GeSiO4 in Cmmm, No. 65, (010) facet, 12.4 Å film; vdW-DF-cx; computed E_g (direct) 1.859 eV
ZrTiCoSi2 in I-4m2, No. 119; PBEsol; unit-cell edge length a 3.758 Å; c-axis length 10.59 Å; ρ 5.645 g/cm3; average nearest-neighbor distance 2.461 Å; minimum interatomic distance 2.302 Å
InLiO in P4/mmm, No. 123, neutral Li vacancy (V_Li), 24-atom cell; rev-vdW-DF2; N(E) within ~0.4 eV of E_F 0.221 states/eV per atom
magnesium diselenite in Pbcn, No. 60, S substituting for Se (S_Se), 1 in 8; HSE06+D3(BJ); computed largest gap near E_F 4.180 eV; computed HOMO-LUMO gap 4.180 eV
fluorite-type barium chloride, (110) facet, 12.9 Å film; r²SCAN (remark: doubtful: it includes the strain energy of another functional's geometry); surface energy γ 0.31 J/m²
CSi3 in P3m1, (11-20) surface, 10.1 Å film; r²SCAN (remark: doubtful: it includes the strain energy of another functional's geometry); surface energy γ 0.61 J/m²
L12 Fe3Ge, (111) facet, 6.2 Å film; PBE (remark: doubtful); N(E) within ~0.2 eV of E_F 0.614 states/eV per atom; spin polarization near the Fermi level -31.62 %
HfZr2TiO8 in Pm, No. 6, neutral Zr vacancy (V_Zr) (site 1 of 2), 24-atom cell; PBE+rVV10L; M_tot per cell 3.999 μB; max. atomic spin moment m_s 0.783 μB
CdZn5S2O4 in P3m1, No. 156; LDA; bulk modulus 115 GPa
Si2GeC in P-4m2, No. 115; PBEsol (remark: doubtful: the cell and its end members may not have kept one structure); enthalpy of mixing ΔH_mix from the F-43m end members SiGe and SiC 433.2 meV per atom
GeSi4C in Imm2, No. 44, (010) facet, 5.4 Å film; PBEsol; average nearest-neighbor distance 2.146 Å; z_max − z_min of the slab's atomic positions 4.566 Å; minimum interatomic distance 1.883 Å
Li3TlTe3 in Pm-3m; PBE; ΔH_f -0.50 eV atom⁻¹
Mg2CdZn2O5 in R3m, No. 160, neutral Zn vacancy (V_Zn) (site 1 of 2), 30-atom cell; PBEsol; average outward breathing displacement of the defect's nearest neighbours 0.272 Å; largest displacement magnitude among host-lattice atoms 0.376 Å
PbSnSSe in R3m, No. 160, (11-20) facet, 8.4 Å film; PBE; ionisation energy 4.43 eV
InSi2NbO8 in I-4m2, No. 119; PBEsol; ΔH_f -2.52 eV atom⁻¹
D0a Cu3Al, (001) facet, 13.7 Å film; PBEsol (remark: doubtful: it includes the strain energy of another functional's geometry); surface energy γ 1.49 J/m²
orthorhombic MnCoSi in Pnma, (010) surface, 7.2 Å film; LDA; work function 4.74 eV
LuYO3 in P3m1, No. 156, Ca substituting for Lu (Ca_Lu), 1 in 6; PBEsol (remark: doubtful); M_tot per cell 0.211 μB; max. atomic spin moment m_s 0.015 μB
manganese chromite in I4_1md, No. 109, S substituting for O (S_O) (site 1 of 2), 1 in 16; vdW-DF-cx (remark: doubtful: it includes the strain energy of another functional's geometry); substitution energy 2.98 eV
trigonal Te in P3221, I substituting for Te, under +1% of biaxial strain in the (0001) plane, 5.56% I; rev-vdW-DF2; computed HOMO-LUMO gap 0.000 eV
Ga4AlPAs4 in Cm, No. 8; r²SCAN; computed E_g (direct) 1.539 eV
zirconium carbosulfide MAX phase in P6_3/mmc, No. 194; MS2; N(E) within ~0.4 eV of E_F 0.233 states/eV per atom
NbW in Cmmm, No. 65, (010) facet, 9.0 Å film; PBEsol (remark: doubtful: it includes the strain energy of another functional's geometry); surface energy γ 2.90 J/m²
Sn4Se7S in R3m, No. 160; PET-OMAD-S (machine-learned potential); bulk modulus 35 GPa